1. NiAg(11-20) slab in P-6m2, No. 187, 6.8 Å slab: GGA-PBE specific surface energy 1.03 J m-2
2. rocksalt lead monotelluride(001) slab, 6.4 Å slab: GGA-PBE (remark: doubtful: it includes the strain energy of another functional's geometry) specific surface energy 0.11 J m-2
3. GeSiAs2O in Cc, (010) surface, 6.3 Å film: GGA-PBEsol specific surface energy 0.16 J m-2
4. Ta2O5 in Cmmm, (010) surface, 13.1 Å film: MACE-MPA-0 (machine-learned potential) specific surface energy 0.69 J m-2
5. CoAuAs2S2(100) slab in P21, No. 4, 5.9 Å slab: GGA-PBE specific surface energy 0.41 J m-2
6. L12 Fe3Pt(111) slab in Pm-3m, No. 221, 6.4 Å slab: revPBE (remark: doubtful: it includes the strain energy of another functional's geometry) specific surface energy 1.86 J m-2
7. scheelite-type NaO4I in I41/a, (001) surface, 5.7 Å film: r²SCAN specific surface energy 0.25 J m-2
8. GeSiC(010) slab in C2/m, No. 12, 3.4 Å slab: GGA-PBE specific surface energy 0.88 J m-2
9. TaNb3(110) slab in Fm-3m, No. 225, 4.6 Å slab: GGA-PBE (remark: doubtful: it includes the strain energy of another functional's geometry) specific surface energy 2.16 J m-2
10. AuIn2Sn2(010) slab in Fmm2, No. 42, 7.3 Å slab: GGA-PBEsol specific surface energy 0.48 J m-2
11. AgCuCl2(11-20) slab in P3m1, No. 156, 3.9 Å slab: GGA-PBEsol (remark: doubtful: it includes the strain energy of another functional's geometry) specific surface energy 0.09 J m-2
12. NaLiAl2O4 in C2/m, (010) surface, 7.1 Å film: GGA-PBEsol specific surface energy 1.84 J m-2
13. CuAuSn in I4/mmm, (100) surface, 8.1 Å film: PET-OMat-S (machine-learned potential) specific surface energy 0.75 J m-2
14. TaNbN2(10-10) slab in P-3m1, No. 164, 5.1 Å slab: GGA-PBEsol (remark: doubtful: it includes the strain energy of another functional's geometry) specific surface energy 2.47 J m-2
15. Cu2O in Pn-3m, (111) surface, 4.9 Å film: PBE+U+D3(BJ) (remark: doubtful: it includes the strain energy of another functional's geometry) specific surface energy 1.38 J m-2
16. monoclinic InGaO3(001) slab in C2/m, No. 12, 11.8 Å slab: RPBE (remark: doubtful: it includes the strain energy of another functional's geometry) specific surface energy 1.04 J m-2
17. Cu4Al(10-11) slab in R-3m, No. 166, 9.0 Å slab: GGA-PBEsol specific surface energy 1.41 J m-2
18. ZnGePAs(11-20) slab in R3m, No. 160, 6.0 Å slab: WC (remark: doubtful: it includes the strain energy of another functional's geometry) specific surface energy 0.65 J m-2
19. hcp metallic silver(11-20) slab, 5.9 Å slab: EAM (force field) specific surface energy 0.76 J m-2 [measured: Ag (Fm-3m): mean surface energy 1.14 J/m² (crystal-vapor)]
20. BeZnO2(11-20) slab in P3m1, No. 156, 4.5 Å slab: PW91 (remark: doubtful: it includes the strain energy of another functional's geometry) specific surface energy 1.04 J m-2
21. NiCu4 in R-3m, (10-11) surface, 4.3 Å film: EAM (force field) specific surface energy 2.40 J m-2
22. VAg3(111) slab in Pm-3m, No. 221, 4.8 Å slab: MACE-MPA-0 (machine-learned potential) specific surface energy 0.76 J m-2
23. Pd (palladium) in Fm-3m, No. 225, (110) face, 11.0 Å slab: GGA-PBEsol specific surface energy 1.97 J m-2 [measured: Pd (fcc, Fm-3m): mean surface energy 2.1 J/m²]
24. Mo3CrN4(10-10) slab in P-3m1, No. 164, 7.4 Å slab: DFT-LDA (remark: doubtful: it includes the strain energy of another functional's geometry) specific surface energy 2.62 J m-2
25. MgSnN2 in R3m, (11-20) surface, 5.1 Å film: r²SCAN (remark: doubtful: it includes the strain energy of another functional's geometry) specific surface energy 1.59 J m-2
26. MnVP2(010) slab in Pmn21, No. 31, 15.8 Å slab: GGA-PBEsol (remark: doubtful) specific surface energy 2.72 J m-2
27. KNaTe(001) slab in Pnma, No. 62, 4.6 Å slab: GGA-PBEsol specific surface energy 0.25 J m-2
28. fcc nickel(001) slab, 14.1 Å slab: SevenNet-0 (machine-learned potential) specific surface energy 1.95 J m-2 [measured: Ni (Fm-3m): mean surface energy 2.28 J/m² (solid-vapor surface)]
29. GaAl2P3(010) slab in Imm2, No. 44, 11.6 Å slab: MACE-MPA-0+D3(BJ) (machine-learned potential) specific surface energy 1.11 J m-2
30. α-ZrSi in Pnma, (001) surface, 7.9 Å film: GGA-PBEsol specific surface energy 2.53 J m-2
31. InBP2(11-20) slab in R3m, No. 160, 5.5 Å slab: rev-vdW-DF2 (remark: doubtful: it includes the strain energy of another functional's geometry) specific surface energy 0.29 J m-2
32. chalcopyrite copper aluminium ditelluride(110) slab, 4.3 Å slab: PET-OMAD-S (machine-learned potential) specific surface energy 0.35 J m-2